{"compound": "one Cl atom replacing one O atom in amorphous In-Ga oxide (In:Ga atomic ratio 1:5)", "system": "at an O site originally bonded to Ga at 1.87 Å, Ga at 1.89 Å, In at 2.13 Å", "method": "HISS", "remark": "a learned potential made the glass; not checked against measurements; one site in one model; includes a lasting rearrangement of the glass", "Fermi level, counted upwards from the conduction band minimum, at which the ion takes two electrons and parts into a neutral O vacancy and a distant ion (charge +1) [eV]": 0.03}
{"compound": "amorphous In-Ga-O with In:Ga = 2:1", "system": "O atom (of a hydroxyl; neighbours In at 2.22 Å (which has 6 O), In at 2.24 Å (5 O), In at 2.41 Å (4 O); H at 0.989 Å; 0.99 Å from the defect) at interstitial H (charge -1; as a hydroxyl; nearest metals Ga at 2.4 Å, In at 2.5 Å, In at 2.6 Å, In at 2.6 Å and In at 2.9 Å)", "method": "LAK ΔSCF on r²SCAN geometries", "remark": "a learned potential made the glass; it may ionize in a larger cell; metals trap two of the electrons, and in HSE06 such forms are almost never as stable as charge +1; without the cell's charged background, about 0.2 eV higher per unit of positive charge", "O 1s core-level binding energy shift relative to the O average in the defect-free film [eV]": 1.17}
{"compound": "c-indium sesquioxide", "system": "Mg–Sn defect pair (Mg_In–Sn_In), charge +1, spin 1/2, on the In site with 6 O at a mean 2.18 Å and the In site with 6 O at a mean 2.19 Å, about C1 symmetry, nucleus: Mg with 6 O at 2.09 to 2.24 Å, part of the defect, 2.09 Å from the atom with the most spin", "method": "PBEsol on HSE06 geometries", "²⁵Mg quadrupolar coupling constant CQ [MHz]": 5.27, "net spin within the atom's Voronoi cell [electrons]": -0.005}
{"compound": "gas-phase formation of GaI₃ and C₂H₆ from Ga(C₂H₅)I₂ and HI by protonolysis", "method": "PBE0-D3(BJ)//ωB97X-D3(BJ)", "remark": "the same calculation in ωB97M-V missed its lab check on activation energies", "enthalpy of activation at 298 K (singlet pathway, from separated reactants) [kJ mol⁻¹]": 29.9}
{"compound": "monoclinic HfO2", "space_group": "P21/c", "system": "Ti on Hf's site next to Zr on Hf's site, charge +1, spin 1/2, about C1 symmetry, nucleus: Zr with 7 O at 2.03 to 2.24 Å, part of the defect, 2.24 Å from the atom with the most spin", "method": "r²SCAN on HSE06 geometries", "remark": "hardly checked against measurements for such a metal; the isotropic part is numerically unsure by about 3 MHz; the isotropic part lacks core polarization; in a test radical the isotropic part was over 25% off the all-electron value", "a_iso(⁹¹Zr) [MHz]": 7.26}
{"compound": "amorphous Ga-Zn oxide (Ga:Zn = 1:5)", "system": "O atom (of a hydroxyl; neighbours Ga at 1.84 Å (which has 4 O), Zn at 2.03 Å (4 O); H at 0.987 Å; 0.99 Å from the defect) at interstitial H (charge +1; as a hydroxyl; nearest metals Zn at 2.3 Å, Zn at 2.4 Å, Zn at 2.4 Å, Ga at 2.6 Å and Zn at 3.1 Å)", "method": "HSE06 ΔSCF on r²SCAN geometries", "remark": "a learned potential made the glass; includes a lasting rearrangement of the glass; without the cell's charged background, about 0.2 eV higher per unit of positive charge", "O 1s core-level binding energy shift relative to the O average in the defect-free film [eV]": 1.20}
{"compound": "clean Mo(110)", "system": "Br atom (bonded to 3 Mo of the surface) of adsorbed atomic Br, coverage 0.89 per nm²", "method": "r²SCAN+rVV10", "minimum adsorbate–substrate bond length d(Br–Mo) [Å]": 2.65, "d_max(Br–Mo_surf) [Å]": 2.70, "z coordinate relative to the highest non-hydrogen atom of the slab without adsorbate [Å]": 2.1}
{"compound": "dipalladium silicide (Pd₂Si)", "space_group": "P6̄2m", "system": "Fe2P-type structure, in shear on (0001) along [-12-10], other stresses relaxed", "method": "r2SCAN", "linear-elastic shear modulus [GPa]": 104}
{"compound": "hydroxylated α-Al2O3(1-102), with 4.1 terminal OH and 4.1 bridging OH per nm²", "system": "band of the bend of OH bonded to Al and Hf (the higher in wavenumber of 2 such; one mode per cell) at the reacting site after the step O-H* + HfCl4 → O-HfCl3* + HCl, 1.2 nm² cell", "method": "PBEsol", "remark": "such values missed their lab check in r2SCAN+rVV10; the product may have lower forms", "harmonic frequency [cm⁻¹]": 935}
{"compound": "α-quartz SiO2(0001) with 9.7 geminal silanols per nm²", "system": "reacted Al(NMe2)3 (turned into C6H20AlN3 (with H2 from the slab, on O)), coverage 0.70 per nm²", "method": "r²SCAN on r²SCAN+rVV10 geometries", "remark": "other products may be lower", "adsorbate-induced VL shift vs. the surface before adsorption [eV]": -1.52}
{"compound": "reaction Si2H6* → 2 SiH3* on Rh(111) precovered with 1.3 hfac per nm²", "system": "1.57 nm² cell, hfac: hexafluoroacetylacetonate", "method": "harmonic transition-state theory on RPBE//rev-vdW-DF2", "remark": "the path may rise further; only an estimate, as no saddle converged; further bonds break past the saddle", "log10 of the backward rate constant in site⁻¹ s⁻¹ at 300 °C and unit coverages": -21.9, "log10(sr) at 300 °C, with sr the reactive sticking coefficient without blocking by the layer": -9.2}
{"compound": "SiH₂Cl₂* dissociating into SiHCl₂* and H* on Ru/Si-terminated RuSi (CsCl type) (110) precovered with 2.1 trimethylenemethane per square nanometre", "system": "0.97 nm² cell, tmm: trimethylenemethane", "method": "RPBE//rev-vdW-DF2", "remark": "the surface itself rearranges; the layer rearranges into a higher form than its reference, and a lower one may exist; an adsorbed state may be short-lived; it may split as it lands", "energy barrier for the surface reaction from the adsorbed initial state [eV]": 0.22}